Formula & Symmetry & System & Method & Remark & Result \\
\hline
a free-standing (110) film of 8 cation layers cut from monoclinic (P21/c) HfO2 & - & with 3 × (O replaced by 2 F) on each face per 38 Å² cell & r²SCAN+rVV10 & not checked against measurements & mean bond length of F bound to 3 cations (inside the film) 2.19 Å; mean Bader charge of F bound to 3 cations (inside the film) -0.77 e \\
MgO & Fm-3m & P on Mg's site, charge +3, no free-carrier scattering, 1e20 defects/cm³ & PBEsol (partly with r²SCAN force constants) + T-matrix and Boltzmann transport & the same calculation in r2SCAN missed its lab check on dopants that give free carriers; the defect's scattering is probably a little low & lattice thermal conductivity κ_L at 300 K for a boundary mean free path of 20 nm 16.1 W/mK; lattice thermal conductivity κ_L at 300 K for a boundary mean free path of 100 nm 25.0 W/mK; lattice thermal conductivity κ_L at 300 K for a boundary mean free path of 1000 nm 33.7 W/mK \\